Computed values

Ba₄PdAg₃ (Pmm2) by TM -> density of states within about 0.4 eV of the Fermi level 0.718 states/eV per atom
Ag2Zn8Ga (C2/m), (100) surface, 6.7 Å film by LDA (remark: doubtful: it includes the strain energy of another functional's geometry) -> surface energy 1.1 J/m2
Pd₂Ni₂AgIn₅ (P3m1) by r²SCAN -> formation energy -0.3 eV/atom
Y₂BiTe (R3̄m) by GGA-PBEsol -> density of states within about 0.2 eV of the Fermi level 0.423 states/eV per atom, mean Fermi velocity 6.286 10⁵ m/s, shear modulus (Hill average) 33.27 GPa, Young's modulus (Hill average) 84.96 GPa, elastic constant C11 106.3 GPa, elastic constant C12 33.44 GPa